Calculated properties

We ran SG4 on La4CaN4 (space group I4/m, tetragonal) and found that its average DOS within approximately ±0.2 eV of the Fermi level is 0.577 states/eV per atom.

We ran PBEsol on AuPd2Ca3 (space group Cmmm, orthorhombic) and found that its average DOS within approximately ±0.2 eV of the Fermi level is 0.311 states/eV per atom, its G_H is 26.51 GPa, its VRH Young's modulus is 69.51 GPa, its Poisson's ratio from the Hill-averaged bulk and shear moduli is 0.311, its polycrystalline longitudinal elastic wave velocity v_l is 3.767 km s⁻¹ and its transverse wave speed c_T in a polycrystalline solid is 1.973 km s⁻¹.

We ran HSE06 on the (101) surface of Fe8N (space group I4/mmm, tetragonal) (d_slab = 4.1 Å) and found that its average DOS within approximately ±0.2 eV of the Fermi level is 0.350 states/eV per atom, its spin polarisation in the vicinity of the Fermi level is -61.58 % and its largest on-site spin moment is 3.175 Bohr magnetons.

When MnTaTi (space group I4mm, tetragonal) is calculated with BEEF-vdW, the average DOS within approximately ±0.2 eV of the Fermi level is 0.954 states/eV per atom and the average Fermi velocity is 3.181 10⁵ m/s.

When the (11-20) surface of Mn2Fe5Co (space group P-6m2) (4.9 Å film) is calculated with HSE06 (remark: doubtful: the cells may differ in a second way, such as a distortion that only some of them made, so their differences needn't come from the stated change), the average DOS within approximately ±0.2 eV of the Fermi level is 0.268 states/eV per atom, the spin polarisation in the vicinity of the Fermi level is -8.25 % and the largest on-site spin moment is 4.159 Bohr magnetons.

When MgCaBa3 (space group Cmcm, orthorhombic) is calculated with SCAN+rVV10, the average DOS within approximately ±0.2 eV of the Fermi level is 1.433 states/eV per atom.

We ran vdW-DF3-opt2 on a (110)-oriented slab of ZnTa8 (around 14 angstroms thick, outermost tantalum swapped out for niobium) and found that its average DOS within approximately ±0.2 eV of the Fermi level is 0.940 states/eV per atom.

When the (001) surface of Al3NiY (space group Pnma, orthorhombic) (d_slab = 21.1 Å) is calculated with PBEsol, the average DOS within approximately ±0.2 eV of the Fermi level is 0.435 states/eV per atom.

When CuPd2Ca2 (space group Immm, orthorhombic) is calculated with rev-vdW-DF2, the average DOS within approximately ±0.2 eV of the Fermi level is 0.338 states/eV per atom.

When the (10-10) surface of Sn4AuCo (space group R-3m, rhombohedral) (d_slab = 7.7 Å) is calculated with r²SCAN, the average DOS within approximately ±0.2 eV of the Fermi level is 0.567 states/eV per atom.

We ran r²SCAN on the (110) surface of Rh2Pt3 (space group I4/mmm) (7.7 Å film) and found that its average DOS within approximately ±0.2 eV of the Fermi level is 1.585 states/eV per atom.

We ran vdW-DF-cx on the (100) surface of MgHf2Ni2 (space group P4/mbm) (10.8 Å film) and found that its average DOS within approximately ±0.2 eV of the Fermi level is 0.832 states/eV per atom.

When the (100) surface of Ag2BaBSe4 (space group I-42m, tetragonal) (d_slab = 10.2 Å) is calculated with PBEsol, the average DOS within approximately ±0.2 eV of the Fermi level is 0.399 states/eV per atom.

When Sn3Ni3Au (space group Cm, monoclinic) is calculated with r²SCAN, the average DOS within approximately ±0.2 eV of the Fermi level is 0.440 states/eV per atom.

When AuPd5 (space group C2/m, monoclinic) is calculated with optB88-vdW, the average DOS within approximately ±0.2 eV of the Fermi level is 1.816 states/eV per atom.

When the (100) surface of Zn2Cu4Y (space group I4/mmm, tetragonal) (d_slab = 6.4 Å) is calculated with r2SCAN+SOC, the average DOS within approximately ±0.2 eV of the Fermi level is 0.428 states/eV per atom.

When the (010) surface of ordered WGe0.5Si1.5 (space group P21/m, monoclinic) (d_slab = 9.1 Å) is calculated with r2SCAN+SOC (remark: doubtful), the average DOS within approximately ±0.2 eV of the Fermi level is 0.480 states/eV per atom.

When the (110) surface of InMgSrBa (space group F-43m, cubic) (d_slab = 8.8 Å) is calculated with r2SCAN+D3(BJ) (remark: doubtful), the average DOS within approximately ±0.2 eV of the Fermi level is 0.875 states/eV per atom.

When the (110) surface of InLa3Mg2 (space group P4/mmm, tetragonal) (d_slab = 11.0 Å) is calculated with PBEsol, the average DOS within approximately ±0.2 eV of the Fermi level is 1.136 states/eV per atom.

When the (001) surface of WNb2 (space group I4/mmm, tetragonal) (d_slab = 14.6 Å) is calculated with LDA, the average DOS within approximately ±0.2 eV of the Fermi level is 1.113 states/eV per atom.

We ran r²SCAN on Ti2ZrHfN4 (space group P4mm, tetragonal) and found that its average DOS within approximately ±0.2 eV of the Fermi level is 0.388 states/eV per atom.

When the (110) surface of WMoPd4 (space group P4/mmm) (7.7 Å film) is calculated with r2SCAN+SOC, the average DOS within approximately ±0.2 eV of the Fermi level is 0.783 states/eV per atom.

We ran HSE06 on the (001) surface of SnPt8 (space group I4/mmm, tetragonal) (d_slab = 7.9 Å) and found that its average DOS within approximately ±0.2 eV of the Fermi level is 0.575 states/eV per atom.

When the (110) surface of NbRu2Al (space group P4/mmm) (8.7 Å film) is calculated with r2SCAN+rVV10, the average DOS within approximately ±0.2 eV of the Fermi level is 0.498 states/eV per atom.